With r2SCAN, we obtain for a (100) film of Cu2Sb (about 8 Å thick, with Au for the outermost Cu) a theoretical band gap of 0.00 eV.

With r2SCAN, we obtain for BaAlBTiO6 (space group R3) a theoretical band gap of 4.19 eV.

With PBEsol, we obtain for the (0 1 0) surface of Sn2CuAu (space group Imm2) (15.8 Å thick film) a theoretical band gap of 0.00 eV.

Calculations on SnHfSiGeO8 (space group I-4m2) with HSE06@PBE yield a theoretical band gap of 4.09 eV.

With LDA, we obtain for AlAgAu (space group R3m) a theoretical band gap of 0.00 eV.

Calculations on lithium metaantimonate (space group R-3) with PBE yield a theoretical band gap of 2.82 eV.

In the lab, SiO2 (amorphous, fused silica) shows a band gap of 9.0 eV (298 K). Calculations on orthorhombic tridymite (silicon dioxide) (space group C222_1) with LDA yield a theoretical band gap of 5.33 eV.

Calculations on yttrium oxytelluride (space group I4/mmm) with HSE06 yield a theoretical band gap of 1.70 eV.